formula & space group & case & functional & lowest zone-centre optic mode frequency (negative when imaginary) [cm-1] \\
\hline
InS (indium(II) sulfide) & C2/m, no. 12 & - & PET-MAD-S 1.6+D3(BJ) (machine-learned potential) & 55.42 \\
In2S3 & R-3m & - & PET-OMat-S+D3(BJ) (machine-learned potential) & -81.34 \\
intermetallic GaTa & Cmmm, no. 65 & +3% uniaxial strain along [010], other dimensions held & MACE-MPA-0 (machine-learned potential) & 46.94 \\
Au2O3Br & R-3m & - & SevenNet-0 (machine-learned potential) & -30.35 \\